First-principles data

| Crystal | Space group | Case | Method | Remark | Result |
|---|---|---|---|---|---|
| GaSc$_2$AlO$_6$ | R3 | - | DFT-PBE | doubtful: it includes the strain energy of another functional's geometry | enthalpy of mixing ΔH$_{mix}$ from the R3 end members GaAl$_3$O$_6$ and GaSc$_3$O$_6$ 20.56 meV/atom |
| Ba$_3$In$_2$O$_6$(101) surface | I4/mmm | 12.3-Å-thick slab | SevenNet-0+D3(BJ) (machine-learned potential) | - | γ$_{surf}$ 0.82 J/m² |
| Cu4In3GaO8 | P-3m1 | neutral Cu vacancy (site 2 of 2), 48-atom cell | DFT-PBEsol | - | computed largest energy gap near the Fermi level 0.374 eV; computed gap between the highest occupied and lowest unoccupied levels 0.000 eV |
| CdGeSe3 | R3m | sheet, 2 layers | rVV10 | doubtful | cleaving energy 0.56 J/m² |
| Nb2WCN2 | P3m1 | neutral N vacancy (next to 3 Nb and 3 W), 24-atom cell, from the pure elements | DFT-PBE | - | formation enthalpy 4.02 eV |
| Mo$_2$SiGe(100) surface | P2$_1$ | 9.9-Å-thick slab | PET-OMat-S (machine-learned potential) | - | γ$_{surf}$ 1.74 J/m² |
| Ta$_2$SnGeO$_8$ | I-4 | - | MACE-MPA-0 (machine-learned potential) | - | ΔH$_f$ -2.30 eV atom⁻¹ |
| W$_3$Re(010) surface | Immm | 8.9-Å-thick slab | DFT-r2SCAN | - | work function φ 4.96 eV |